According to mBEEF, Ta<sub>4</sub>Nb<sub>3</sub> (R-3m) has a near-Fermi-level density of states (DOS, window half-width ≈ 0.2 eV) of 1.351 states/eV per atom.
According to WC, Sc<sub>2</sub>Te (I4/mmm) ((001) plane strained biaxially by +3%) has a near-Fermi-level density of states (DOS, window half-width ≈ 0.2 eV) of 1.135 states/eV per atom.
According to hybrid DFT (HSE06), Y<sub>4</sub>C<sub>2</sub>SbAs (P-6m2) has a near-Fermi-level density of states (DOS, window half-width ≈ 0.2 eV) of 0.239 states/eV per atom.
According to DFT (r2SCAN), NbNi2Si2 (I4/mmm) has a near-Fermi-level density of states (DOS, window half-width ≈ 0.2 eV) of 0.544 states/eV per atom.
According to WC, Sc2InN (R-3m) has a near-Fermi-level density of states (DOS, window half-width ≈ 0.2 eV) of 0.526 states/eV per atom and an average electron speed at the Fermi level of 4.508 10⁵ m/s.
At the HISS level, Hf<sub>2</sub>GaSb<sub>3</sub> (P-4m2) (pressurized to 1.5 GPa) shows a near-Fermi-level density of states (DOS, window half-width ≈ 0.2 eV) of 0.269 states/eV per atom.
According to DFT (PBEsol), CaRh<sub>2</sub>GaSi (I4mm) (pressurized to 15 GPa) has a near-Fermi-level density of states (DOS, window half-width ≈ 0.2 eV) of 0.398 states/eV per atom.
According to r2SCAN+rVV10, AgCuPS<sub>4</sub> (I-4) ((001) plane strained biaxially by -4.5%) has a near-Fermi-level density of states (DOS, window half-width ≈ 0.2 eV) of 0.905 states/eV per atom, a strain-induced change in total energy of 7.471 meV atom⁻¹ and a direction-averaged in-plane stress σ<sub>ip</sub> (positive for tension) of -0.773 GPa.
At the hybrid DFT (HSE06) level, AlNiCu<sub>2</sub> (Pmm2) shows a near-Fermi-level density of states (DOS, window half-width ≈ 0.2 eV) of 0.269 states/eV per atom and an average electron speed at the Fermi level of 8.772 10⁵ m/s.
According to DFT (LDA), Sc<sub>4</sub>Ru (I4/m) has a near-Fermi-level density of states (DOS, window half-width ≈ 0.2 eV) of 1.148 states/eV per atom.
According to DFT (PBEsol), InB<sub>3</sub>As<sub>2</sub>Sb<sub>2</sub> (P-4m2) has a near-Fermi-level density of states (DOS, window half-width ≈ 0.2 eV) of 0.054 states/eV per atom, a Voigt–Reuss–Hill shear modulus of 59.60 GPa, a Hill Young's modulus E<sub>H</sub> of 147.2 GPa, a second-order elastic constant C<sub>11</sub> of 178.3 GPa, a second-order elastic constant C<sub>12</sub> of 33.10 GPa and a second-order elastic constant C<sub>13</sub> of 60.58 GPa.
According to HSEsol, W<sub>2</sub>Co<sub>3</sub>Cu (R-3m) (remark: doubtful: the cells may be in different spin or electronic states, so their differences needn't come from the stated change) has a near-Fermi-level density of states (DOS, window half-width ≈ 0.2 eV) of 0.381 states/eV per atom.
According to HISS+SOC, LaInGaSn (Pmmm) has a near-Fermi-level density of states (DOS, window half-width ≈ 0.2 eV) of 0.357 states/eV per atom.
At the optB86b-vdW level, Mn<sub>2</sub>RuSi (Pmmm) (remark: doubtful) shows a near-Fermi-level density of states (DOS, window half-width ≈ 0.2 eV) of 0.623 states/eV per atom, an average electron speed at the Fermi level of 2.359 10⁵ m/s, a spin polarization near the Fermi level of 85.64 % and a highest spin moment of any atom of 2.680 μB.
According to DFT (r2SCAN), W<sub>3</sub>Si<sub>4</sub> (I4/mmm) (shear strain of +3.38% between the [110] and [001] directions) has a near-Fermi-level density of states (DOS, window half-width ≈ 0.2 eV) of 0.171 states/eV per atom, a strain-induced change in total energy of 11.18 meV atom⁻¹ and a stress in shear of 7.719 GPa.
At the HISS level, Co<sub>4</sub>CuAgAl<sub>2</sub> (Cmmm) ((001) plane strained biaxially by +3%) (remark: doubtful: the run may have ended in a false, metastable or unconverged electronic or spin state) shows a near-Fermi-level density of states (DOS, window half-width ≈ 0.2 eV) of 0.289 states/eV per atom, a spin polarization near the Fermi level of -11.65 %, a highest spin moment of any atom of 1.902 μB, a strain-induced change in total energy of 168.4 meV atom⁻¹ and a direction-averaged in-plane stress σ<sub>ip</sub> (positive for tension) of 4.786 GPa.
According to HISS+SOC, Zr2P2O (C2/m) (-3% biaxial strain in the (100) plane) has a near-Fermi-level density of states (DOS, window half-width ≈ 0.2 eV) of 0.088 states/eV per atom, a strain-induced change in total energy of 26.80 meV atom⁻¹ and a direction-averaged in-plane stress σ<sub>ip</sub> (positive for tension) of -7.966 GPa.
At the DFT (r2SCAN) level, ZrTaAlC (P6<sub>3</sub>mc) shows a near-Fermi-level density of states (DOS, window half-width ≈ 0.2 eV) of 0.327 states/eV per atom.
At the rev-vdW-DF2 level, TaVWRu (P4mm) (-4.5% [110] uniaxial strain, lateral dimensions fixed) shows a near-Fermi-level density of states (DOS, window half-width ≈ 0.2 eV) of 0.498 states/eV per atom, an average electron speed at the Fermi level of 3.577 10⁵ m/s, a strain-induced change in total energy of 39.34 meV atom⁻¹ and a uniaxial tensile stress (negative in compression) of -20.55 GPa.
According to r2SCAN+SOC, YAgAu<sub>2</sub> (I4/mmm) has a near-Fermi-level density of states (DOS, window half-width ≈ 0.2 eV) of 0.443 states/eV per atom and an average electron speed at the Fermi level of 7.536 10⁵ m/s.
At the hybrid DFT (HSE06) level, dicalcium cuprate (Immm) (+1.5% [001] uniaxial strain, lateral dimensions fixed) shows a near-Fermi-level density of states (DOS, window half-width ≈ 0.2 eV) of 0.089 states/eV per atom, a strain-induced change in total energy of 2.211 meV atom⁻¹ and a uniaxial tensile stress (negative in compression) of 3.685 GPa.
At the DFT (PBEsol) level, Ta<sub>4</sub>W (R-3m) (ε_[11-20] = -1.5%, uniaxial) shows a near-Fermi-level density of states (DOS, window half-width ≈ 0.2 eV) of 1.058 states/eV per atom, a strain-induced change in total energy of 2.286 meV atom⁻¹ and a uniaxial tensile stress (negative in compression) of -2.987 GPa.
At the DFT (LDA) level, CrFe4Co (F-43m) (on the lattice of CrFe4Pd) shows a near-Fermi-level density of states (DOS, window half-width ≈ 0.2 eV) of 1.977 states/eV per atom, a spin polarization near the Fermi level of 22.26 % and a highest spin moment of any atom of 2.667 μB.
According to hybrid DFT (HSE06), tantalum diphosphide (Immm) has a near-Fermi-level density of states (DOS, window half-width ≈ 0.2 eV) of 0.077 states/eV per atom.
According to OFR2, Ti<sub>2</sub>Ru<sub>2</sub>C<sub>3</sub> (C2/m) has a near-Fermi-level density of states (DOS, window half-width ≈ 0.2 eV) of 0.621 states/eV per atom.
According to DFT (PBEsol), Ti2HfSb (P4/mmm) (on the lattice of Ti2NbSb) has a near-Fermi-level density of states (DOS, window half-width ≈ 0.2 eV) of 1.073 states/eV per atom, an average electron speed at the Fermi level of 2.430 10⁵ m/s, a polarization-averaged intraband plasma energy of 3.490 eV, an in-plane Drude plasma frequency of 3.454 eV, a Drude plasma energy ħω_p along the c axis of 3.563 eV and a directionally averaged resistivity–mean free path product of 11.75 10⁻¹⁶ Ω m².
According to PBEsol+D3(BJ), Ga2Al2N3Sb (Amm2) (remark: doubtful) has a near-Fermi-level density of states (DOS, window half-width ≈ 0.2 eV) of 0.244 states/eV per atom.
At the DFT (LDA) level, Sc4HfRu (P4/mmm) shows a near-Fermi-level density of states (DOS, window half-width ≈ 0.2 eV) of 1.073 states/eV per atom.
According to DFT (LDA), FeCo<sub>2</sub>AlC (P4/mmm) ((100) plane strained biaxially by +1%) has a near-Fermi-level density of states (DOS, window half-width ≈ 0.2 eV) of 0.945 states/eV per atom, a spin polarization near the Fermi level of -20.44 % and a highest spin moment of any atom of 0.297 μB.
According to LDA (VWN), V<sub>5</sub>Ge (Cmmm) has a near-Fermi-level density of states (DOS, window half-width ≈ 0.2 eV) of 0.962 states/eV per atom.
According to r2SCAN+rVV10, TaWSe<sub>2</sub>Te<sub>2</sub> (P3m1) ((0001) plane strained biaxially by +0.5%) has a near-Fermi-level density of states (DOS, window half-width ≈ 0.2 eV) of 0.477 states/eV per atom, a strain-induced change in total energy of 0.698 meV atom⁻¹ and a direction-averaged in-plane stress σ<sub>ip</sub> (positive for tension) of 0.927 GPa.
According to MS-PBEl, ReWSe<sub>2</sub>Te<sub>2</sub> (P3m1) has a near-Fermi-level density of states (DOS, window half-width ≈ 0.2 eV) of 0.524 states/eV per atom, a spin polarization near the Fermi level of 34.42 % and a highest spin moment of any atom of 0.601 μB.